According to HSE06, MoNaO3F (space group C2/m, #12) has a high-frequency relative permittivity of 2.75, a frequency of the softest optical mode at the Brillouin-zone center of 69 cm^-1 and a highest phonon frequency at Γ with the non-analytical term correction of 1066 cm^-1.
At the PBE level, V2BeO6 (space group C222, #21) shows a high-frequency relative permittivity of 4.57, a frequency of the softest optical mode at the Brillouin-zone center of 36 cm^-1, a highest phonon frequency at Γ with the non-analytical term correction of 1042 cm^-1 and a total hyperbolic bandwidth of 577 cm^-1.
At the r2SCAN level, Ge2Se3 (space group Cmc21, #36) shows a high-frequency relative permittivity of 7.86.
At the r2SCAN level, WCsO2F3 (space group Imma, #74) shows a high-frequency relative permittivity of 2.43, a frequency of the softest optical mode at the Brillouin-zone center of -41 cm^-1 and a highest phonon frequency at Γ with the non-analytical term correction of 1023 cm^-1.
At the r2SCAN level, Pb2SeBr2 (space group P-3m1, #164) shows a high-frequency relative permittivity of 6.83.
At the r2SCAN level, NaIOF2 (space group Cmc21, #36) shows a high-frequency relative permittivity of 2.94, a frequency of the softest optical mode at the Brillouin-zone center of 9 cm^-1, a highest phonon frequency at Γ with the non-analytical term correction of 724 cm^-1, a lowest polar phonon frequency of 78 cm^-1 and a birefringence in the static limit of 1.72.
At the r2SCAN level, W2LuTlO8 (space group P-3m1, #164) shows a high-frequency relative permittivity of 3.10, a frequency of the softest optical mode at the Brillouin-zone center of 21 cm^-1 and a highest phonon frequency at Γ with the non-analytical term correction of 1005 cm^-1.
At the HSE06 level, LaLi3O3 (space group P63/mmc, #194) shows a high-frequency relative permittivity of 3.18, a frequency of the softest optical mode at the Brillouin-zone center of -41 cm^-1 and a highest phonon frequency at Γ with the non-analytical term correction of 882 cm^-1.
According to r2SCAN, NaSbTe2 (space group Fd-3m, #227) has a high-frequency relative permittivity of 13.89, a frequency of the softest optical mode at the Brillouin-zone center of 39 cm^-1, a highest phonon frequency at Γ with the non-analytical term correction of 165 cm^-1 and an average frequency of the IR-active modes of 42 cm^-1.
According to r2SCAN, PbTeF6 (space group Fdd2) has a high-frequency relative permittivity of 2.86, a frequency of the softest optical mode at the Brillouin-zone center of 23 cm^-1, a highest phonon frequency at Γ with the non-analytical term correction of 637 cm^-1 and an average frequency of the IR-active modes of 47 cm^-1.
According to HSE06, LiLaO3H2 (space group P21, #4) has a high-frequency relative permittivity of 2.93, a frequency of the softest optical mode at the Brillouin-zone center of 97 cm^-1 and a highest phonon frequency at Γ with the non-analytical term correction of 3802 cm^-1.
At the r2SCAN level, ScTaS4 (space group P2) shows a high-frequency relative permittivity of 7.95, a lowest optical phonon frequency of 86 cm^-1, a highest phonon frequency at Γ with the non-analytical term correction of 386 cm^-1, a refractive index for light polarised along the slowest principal axis of 3.08 and a largest principal component of the Born dynamical charge on scandium of 5.78 e.
According to r2SCAN, ZrHf2Se6 (space group P-31m, #162) has a high-frequency relative permittivity of 9.15, a lowest optical phonon frequency of 55 cm^-1, a highest phonon frequency at Γ with the non-analytical term correction of 241 cm^-1, a refractive index for light polarised along the slowest principal axis of 3.34 and a largest principal component of the Born dynamical charge on zirconium of 7.22 e.
According to r2SCAN, Cs2GeO3 (space group C2/m, #12) has a high-frequency relative permittivity of 2.88.
At the HSE06 level, TaHg2RbF8 (space group P-31c, #163) shows a high-frequency relative permittivity of 2.04, a frequency of the softest optical mode at the Brillouin-zone center of -10 cm^-1 and a highest phonon frequency at Γ with the non-analytical term correction of 689 cm^-1.
At the r2SCAN level, Ba4PdTe3 (space group Im-3m) shows a high-frequency relative permittivity of 11.26.
According to r2SCAN, alpha-GaN has a high-frequency relative permittivity of 5.42, a frequency of the softest optical mode at the Brillouin-zone center of 143 cm^-1, a highest phonon frequency at Γ with the non-analytical term correction of 739 cm^-1 and an average frequency of the IR-active modes of 545 cm^-1. When it is measured, the electronic permittivity is 5.4 (wurtzite).
At the r2SCAN level, BaZnO2 (space group P3121) shows a high-frequency relative permittivity of 3.88, a frequency of the softest optical mode at the Brillouin-zone center of 76 cm^-1, a highest phonon frequency at Γ with the non-analytical term correction of 630 cm^-1 and an average frequency of the IR-active modes of 179 cm^-1.
According to r2SCAN, PtPdGe2Se2 (space group P21, #4) has a high-frequency relative permittivity of 22.49.
According to r2SCAN, ZrO2 (space group Pnma) has a high-frequency relative permittivity of 4.69, a frequency of the softest optical mode at the Brillouin-zone center of 101 cm^-1, a highest phonon frequency at Γ with the non-analytical term correction of 721 cm^-1 and an average frequency of the IR-active modes of 336 cm^-1. In experiments on ZrO2 (phase not stated), the electronic permittivity is 4.8 (refractive index squared).
According to r2SCAN, In2SrCl4 (space group I-42d, #122) has a high-frequency relative permittivity of 4.36.
According to r2SCAN, Li2Si3O7 (space group Pbcm, #57) has a high-frequency relative permittivity of 2.37.
At the r2SCAN level, Ba2La2N3Br (space group R-3m) shows a high-frequency relative permittivity of 7.09.
At the r2SCAN level, xenotime-type ScPO4 shows a high-frequency relative permittivity of 3.55, a frequency of the softest optical mode at the Brillouin-zone center of 125 cm^-1 and a highest phonon frequency at Γ with the non-analytical term correction of 1203 cm^-1.
According to r2SCAN, CsGeF3 (space group P21/m, #11) has a high-frequency relative permittivity of 2.32, a frequency of the softest optical mode at the Brillouin-zone center of 35 cm^-1 and a highest phonon frequency at Γ with the non-analytical term correction of 580 cm^-1.
At the r2SCAN level, CaGaAlS4 (space group I-4) shows a high-frequency relative permittivity of 4.65, a frequency of the softest optical mode at the Brillouin-zone center of 98 cm^-1, a highest phonon frequency at Γ with the non-analytical term correction of 512 cm^-1 and an average frequency of the IR-active modes of 151 cm^-1.
According to r2SCAN, TiBaN2 (space group P4/nmm, #129) has a high-frequency relative permittivity of 7.67.
According to r2SCAN, NiSiSe (space group Pca21, #29) has a high-frequency relative permittivity of 24.05, a lowest optical phonon frequency of 130 cm^-1, a highest phonon frequency at Γ with the non-analytical term correction of 413 cm^-1, a refractive index for light polarised along the slowest principal axis of 4.91 and an average Ni BEC of -2.78 e.
At the r2SCAN level, Na3PO4 (space group Pmn21, #31) shows a high-frequency relative permittivity of 2.17, a frequency of the softest optical mode at the Brillouin-zone center of 80 cm^-1, a highest phonon frequency at Γ with the non-analytical term correction of 1095 cm^-1 and an average frequency of the IR-active modes of 263 cm^-1.
According to r2SCAN, orthorhombic SiP2 (space group Pnma, #62) has a high-frequency relative permittivity of 8.54.
According to r2SCAN, GaMg2CaN3 (space group P63/mmc, #194) has a high-frequency relative permittivity of 6.57, a frequency of the softest optical mode at the Brillouin-zone center of -156 cm^-1 and a highest phonon frequency at Γ with the non-analytical term correction of 690 cm^-1.
According to r2SCAN, zircon VLuO4 has a high-frequency relative permittivity of 4.14, a frequency of the softest optical mode at the Brillouin-zone center of 97 cm^-1 and a highest phonon frequency at Γ with the non-analytical term correction of 972 cm^-1.